Simulation summary

Q: What does DD-PBE0 on HSE06 geometries give for the (O_N–Ge_Al) defect complex in wurtzite aluminum nitride [P6_3mc, hexagonal] (charge -1, spin 1/2, about C1 symmetry, nucleus: Al with 4 N at 1.88 to 1.90 Å, 5.15 Å from the atom with the most spin) (remark: this charge is never the stable one)?
A: The ²⁷Al quadrupolar coupling constant is 2.11 MHz and the integrated spin magnetization in the atom's Voronoi volume is 0.007 electrons.

Task: estimate the DD-PBE0 on HSE06 geometries result for the (Zr_Al–Cl_O) defect complex in corundum (aluminum oxide) (charge 0, spin 1, about C1 symmetry, nucleus: Al with 5 O at 1.77 to 2.04 Å and 1 Cl at 2.11 Å, 4.0 Å from the atom with the most spin) (remark: the ground state is unsure).
Answer: ²⁷Al quadrupolar coupling constant -6.78 MHz and integrated spin magnetization in the atom's Voronoi volume 0.019 electrons